DFT results

We ran HSE06-D3(BJ)//r2SCAN+rVV10 on the reaction OH* + BuSH → SBu* + H2O (BuSH = butanethiol) on amorphous Si2N2O with 1.7 NH2, 3.4 OH and 3.4 NH per nm² (1.18 nm² cell) (remark: r2SCAN+rVV10 missed its lab check on barriers; its edge-sharing tetrahedra may be unusually reactive; one patch of a glass that a learned potential made; the slab has a lower form) and found that its activation barrier from the adsorbed state is 1.52 eV and its apparent activation energy relative to the separated reactants is 0.71 eV. We ran B2GP-PLYP-D3(BJ)//ωB97X-D3(BJ) on the gas-phase dissociative electron attachment e⁻ + InMe(OAc) → In(OAc) + CH3⁻ (remark: not checked against measurements) and found that its 0 K thermochemical threshold energy is 0.67 eV. We ran PBE0-D3(BJ) on gaseous SnMe3(NHiPr) and found that its electric dipole moment is 0.94 D, its HOMO level is -6.11 eV, its calculated ΔE_HOMO-LUMO is 5.72 eV, its zero-point vibrational energy (ZPVE) is 571.7 kJ/mol, its standard molar entropy at 298 K is 500 J/(mol K) and its strongest infrared absorption peak, harmonic wavenumber is 775 1/cm. We ran DFT-r2SCAN on a Ga atom (bonded to 4 O; 3.73 Å from the defect) at an O vacancy (charge 0; the missing O was bonded to 2 In and 2 Zn; nearest metals In at 2.1 Å, In at 2.1 Å, Zn at 2.5 Å, Zn at 2.6 Å and Ga at 3.7 Å) in amorphous InGaZnO4 of low density (5.24 g/cm³) (remark: not checked against measurements; a learned potential made the glass; includes a lasting rearrangement of the glass; with the core hole its sign may differ) and found that its ΔE_B(Ga 1s, initial state) with respect to the pristine-film Ga average is -0.24 eV and its defect-induced initial-state shift in the Ga 1s binding energy of the same atom is -0.31 eV. We ran DFT-HSE06 on vacant N site near the junction of Si₂N₂O with the (001) surface of Si (at a depth of 3.2 Å in amorphous Si₂N₂O from interface 2, 3-fold coordinated by Si) (remark: one site in one model; one charge is only metastable; this method missed its lab check; includes rebonding) and found that its ε_vert(0→+1) − E_V(Si) is -0.18 eV, its E_relax after vertical transition (0 → +1) is 1.47 eV and its mass-weighted atomic displacement on charge capture or emission, ΔQ (+1/0) is 10.3 amu^½ Å. We ran DFT (LDA) on In- and Ta-codoped o-ZrO₂ (Pca2₁), In at 3.12% and Ta at 3.12% of the cation sublattice (fully relaxed (zero stress), one Zr₃₀InTaO₆₄ SQS realization, single ferroelectric domain, Voigt axes 1 ∥ long lattice vector and 3 ∥ P counted from fluorite) (remark: not checked against measurements) and found that its elastic constant C11 is 396 GPa, its elastic constant C22 is 390 GPa, its elastic constant C33 is 370 GPa, its elastic constant C23 is 133 GPa, its elastic constant C13 is 126 GPa and its elastic constant C12 is 163 GPa. We ran RPBE on rescaled rev-vdW-DF2 geometries on a single magnesium atom substituted into the tantalum lattice 2.2 Å beneath the (110) face (remark: the same calculation in rev-vdW-DF2 missed its lab check on pure metals; run without spin, though it may be magnetic) and found that its E_sub (Mg replacing Ta, solid Mg and Ta as references) is 1.31 eV and its segregation energy relative to the equivalent site 4.6 Å below the surface (negative if this site is favored) is 0.29 eV. When the dissociation of Al(N(CH₃)₂)2(Me-amd)* into Al(N(CH₃)₂)2* and Me-amd* on Al/Ir-terminated IrAl(110) (Me-amd: N,N'-dimethylacetamidinate) is calculated with harmonic transition-state theory on RPBE//rev-vdW-DF2, the log10 k_f(200 °C) in s⁻¹ is 6.8, the log10 k_f(300 °C) in s⁻¹ is 8.0, the log10 k_f(400 °C) in s⁻¹ is 8.8, the 300 °C reverse rate constant per site at unit coverages, log10(k/s⁻¹) is 2.5 and the log₁₀ of the surface reaction probability per collision from the gas phase at 300 °C is -12.7. We ran ωB97X-D3(BJ) on gaseous SiF2I⁺ (singlet, cation of: difluoroiodosilyl radical) and found that its stockholder (Hirshfeld) charge on Si is 0.80 e, its partial charge per F atom (Hirshfeld) is -0.09 e and its stockholder (Hirshfeld) charge on I is 0.38 e. When grain-boundary Cl in fcc Cu (Σ17 symmetric tilt, (410) plane, [001] axis) (solute at the Cu site with the most free volume, 1 atom per 0.79 nm²) is calculated with DFT-r2SCAN (remark: this method missed its lab check), the segregation energy relative to a substitutional site in bulk Cu (negative = favorable segregation) is -1.18 eV. When a Ga atom (bonded to 4 O at 1.80 to 1.90 Å) in amorphous In-Ga-Zn-O (In:Ga:Zn = 1:4:1) (quenched structure 1, no defects) is calculated with r2SCAN with semicore states (remark: such values missed their lab check; a learned potential made the glass), the ⁷¹Ga QCC (C_Q) is 24.7 MHz. We ran r2SCAN+rVV10 on one H2O molecule in amorphous phase of Si₄O₅N₂ (at the transition state in one cell's bottleneck window, ringed by 8 silicon, 4 nitrogen and 4 oxygen atoms, centered 1.59 Å from the nearest atom of the unperturbed matrix, closest approach 1.38 Å between hydrogen and oxygen) (remark: a learned potential made the glass; for the intact gas, which may also react with the glass) and found that its 7th highest harmonic vibrational wavenumber of the guest in the rigid glass is 610 1/cm and its 8th highest harmonic vibrational wavenumber of the guest in the rigid glass is 460 1/cm. When Ca⁺ formation from Ca(OH)⁺ via OH loss in the gas phase is calculated with ωB97M-V//ωB97X-D3(BJ) (remark: not checked against measurements), the 0 K dissociation energy is 4.68 eV. When the gas-phase dissociation SiMe3(SH) → SiMe2(SH) + CH3 is calculated with r2SCAN-D4//ωB97X-D3(BJ) (remark: not checked against measurements), the dissociation energy at 0 K is 3.54 eV. When a Si atom (bonded to 4 O at 1.60 to 1.67 Å; 4.3 Å from the defect's centre; 1.1 Å into the amorphous SiO2 from the interface) at an O vacancy with added N (charge +3; spin moment 2 μB; 0.2 Å into the amorphous InGaZnO4 from the interface) in a stack of amorphous InGaZnO₄ capped with amorphous SiO₂ is calculated with r2SCAN ΔSCF on HSE06 geometries (remark: atoms' shifts narrowly missed their lab check; one small model of the interface; the mean of any spin-split line; includes a wider rearrangement of the stack; atoms move off their sites; the frozen core made Si's shifts 12% too large in test molecules), the XPS binding-energy shift of Si 2p from the same atom's defect-free value is 1.44 eV. We ran HSE06 on r2SCAN geometries on a Zn atom (bonded to 4 O; 3.99 Å from the defect) at an O vacancy (charge +2; the missing O was bonded to 4 In; nearest metals In at 2.1 Å, In at 2.2 Å, In at 2.4 Å, In at 2.8 Å and In at 3.6 Å) in amorphous InZnO_x (In/Zn = 5/1) (remark: such values missed their lab check; a learned potential made the glass) and found that its nuclear quadrupole coupling constant C_Q of ⁶⁷Zn is -18.5 MHz. We ran DFT-r2SCAN on the hcp-Ru (21-31) twin boundary (solute: O) (interstitial, 3.21 solute atoms/nm²) and found that its closest O-Ru approach is 1.98 Å, its Bader charge on the oxygen solute is -0.99 e and its expansion normal to the boundary relative to the clean boundary is 0.17 Å. We ran ωB97M-V//ωB97X-D3(BJ) on the dipolar dissociation (DD) channel e⁻ + SF₅ → F⁻ + [SF₄]⁺ + e⁻ (gas phase) (remark: not checked against measurements) and found that its 0 K thermochemical threshold energy is 9.99 eV. When hexagonal Zr₅Pt₃ [P6₃/mcm, #193] (after r2SCAN structural relaxation) is calculated with DFT-HSE06, the average carrier speed at the Fermi level is 3.60 ×10⁵ m/s. We ran harmonic transition-state theory on rev-vdW-DF2 on the reaction HBr* → Br* + H* on Si-terminated C54-TiSi2(111) precovered with 18.4 Si per nm² (slab cell with a surface area of 1.36 nm²) (remark: this method missed its lab check on clean surfaces' barriers; the surface itself rearranges; the layer rearranges into a lower form than its reference; the layer is metastable; a lower path, on which other bonds change too, may exist) and found that its log₁₀ of the surface reaction probability per collision from the gas phase at 300 °C is 0.0. When Sc-doped wurtzite AlN (33.3% of cations replaced), dopants in full columns along [0001] (stress-free Al₃₂Sc₁₆N₄₈ supercell, coherent polarization reversal via the layered hexagonal structure) is calculated with r2SCAN+rVV10, the cell volume per cation at the saddle point is 21.86 Å3, the axial ratio c/a at the transition state is 1.263 and the calculated E_gap (at the transition state) is 1.73 eV. We ran optB88-vdW//r2SCAN+rVV10 on the reaction O-H* + Si2H6 → O-SiH3* + SiH4 on methylated a-SiO₂ (SiOCH model) with 2.8 Si-CH₃ and 1.4 OH per nm² (in-plane cell area 1.45 nm²) (remark: not checked against measurements; one patch of a glass that a learned potential made; the slab may have a lower form) and found that its reaction energy with the products still adsorbed, referenced to the separated reactants is -1.36 eV, its ΔE_rxn (separated reactants → separated products) is -1.20 eV and its desorption energy of the gaseous by-product is 0.16 eV. When a pair made of Al replacing Si and a N monovacancy in beta-silicon nitride (charge +2, on the N site with 3 Si at 1.73 Å, atom: N with 2 Si at 1.72 Å and 1 Al at 1.76 Å, 1.8 Å from the defect) is calculated with DFT-r2SCAN, the QTAIM atomic charge of N in the ground state is -2.32 e and the change in N Bader charge relative to the perfect crystal is -0.01 e. We ran DFT-r2SCAN on a Si dangling bond (backed by two Si and one Ge, a model of the Pb1 centre) near the interface of Si₀.₅Ge₀.₅(001)/SiO₂ interface with Si₀.₅Ge₀.₅ pseudomorphically strained to Si (1.0 Å into the Si0.5Ge0.5 from interface 1, total charge +1, reaction: Si-H + H on an anion → bare Si + H2) (remark: one path at one site in one model; the reactants have a lower arrangement; a lower spin state wasn't relaxed; the same calculation in HSE06 missed its lab check) and found that its initial-state energy relative to an isolated neutral dangling bond, gas-phase H₂ and a hole at the valence-band maximum of Si₀.₅Ge₀.₅ is 0.71 eV. We ran r2SCAN+rVV10 on strontium-doped ZrO₂ in the polar Pca2_1 phase, Sr on 3.12% of cation sites with compensating V_O on 1.56% of O sites ((111)-oriented film, ε = +1% (biaxial), one Zr₃₁SrO₆₃ special quasirandom structure, monodomain, x1 along the long cell axis, x3 along P referenced to fluorite) (remark: not checked against measurements) and found that its piezoelectric modulus d33,f of a laterally clamped film along the surface normal is -2.07 pm/V. We ran DFT-PBEsol on S segregated to the coincidence interface between Mo(110) and Si-terminated 3C-SiC(111) (one solute per 0.84 nm² of interface, lattice-matched at 6:5 surface cells with a 19.5° twist, mismatch strain of 2.3% and 0.2% taken up by SiC) (remark: not checked against measurements; an idealized interface, with no sites tried inside the SiC) and found that its E_seg at the most favorable segregation site, relative to a substitutional site in bulk Mo (negative if bound) is -1.62 eV. We ran r2SCAN+rVV10 on a coherent, periodic multilayer of rock-salt-type SrO and BaO with layers parallel to (111) (2 + 1 cation planes per period, cell relaxed to zero stress, P-3m1) (remark: not checked against measurements) and found that its ECoN(Ba) is 6, its maximum atomic displacement of Ba relative to its ideal position is 0.00 Å and its maximum atomic displacement of O relative to its ideal position is 0.13 Å. When Zn in an interstitial position in cubic diamond (carbon) (+2 charge state, 1 × 10²⁰ defects per cm³, excluding phonon scattering by free carriers) is calculated with HSE06 (partly with r2SCAN force constants) + T-matrix and Boltzmann transport (remark: the same calculation in r2SCAN missed its lab check on dopants that give free carriers; may not be converged in the phonon mesh; from a small supercell, whose images affect the defect strongly), the κ_ph at T = 200 K is 522 W/(m·K), the κ_ph at T = 400 K is 341 W/(m·K) and the κ_ph at T = 600 K is 324 W/(m·K). When Ta replacing Ru in B2 ruthenium aluminide [Pm-3m, #221] is calculated with DFT-PBEsol (remark: not checked against measurements), the principal value of the isotropic elastic dipole tensor, P (positive = expansive) is 9.4 eV. When gaseous CoMe⁻ (quartet, anion of: methylcobalt) is calculated with ωB97X-D3(BJ) (remark: a ground state's spin is unsure), the stockholder (Hirshfeld) charge on Co is -0.56 e, the net Hirshfeld charge on the Me ligand is -0.44 e, the Hirshfeld atomic spin population of cobalt is 2.86 and the Hirshfeld spin population on CH₃ is 0.14. We ran binary-encounter-Bethe (BEB) theory on Hartree-Fock orbitals with an ωB97M-V threshold on gaseous LaFCl2 (name: dichlorofluorolanthanum) (remark: not checked against measurements; Hartree-Fock's electronic state may differ from DFT's) and found that its total electron-impact ionization cross section Q_ion(12 eV) is 0.0890 Å², its total electron-impact ionization cross section Q_ion(15 eV) is 1.68 Å², its total electron-impact ionization cross section Q_ion(20 eV) is 4.46 Å², its total electron-impact ionization cross section Q_ion(30 eV) is 7.95 Å², its total electron-impact ionization cross section Q_ion(50 eV) is 11.1 Å² and its total electron-impact ionization cross section Q_ion(70 eV) is 11.8 Å². We ran ωB97X-D3(BJ) on gaseous CCl2I2⁻ (doublet, anion of: dichlorodiiodomethane) and found that its central atom–ligand distance d(C–Cl) is 1.757 Å, its smallest carbon–iodine internuclear separation (central atom to ligand) is 2.128 Å, its longest C(center)–I(ligand) distance is 2.765 Å, its chlorine–carbon–chlorine angle is 110 deg, its smallest Cl–C–I bond angle is 108 deg and its largest Cl–C–I bond angle is 111 deg.